Formula  Symmetry  Theory  Remark  Enthalpy of mixing ΔH_mix from the P213 end members PdBiSe and PdBiTe [meV atom⁻¹]
Pd2Bi2TeSe  P2_1  LDA  doubtful: it includes the strain energy of another functional's geometry  11.25